Simulation summary

hybrid DFT (HSE06) gives RbCdSbBr₅Cl in P1 (remark: doubtful: it includes the strain energy of another functional's geometry) an energy of mixing from RbCdSbCl6 and RbCdSbBr6 in the P312 structure of 0.137 meV/atom.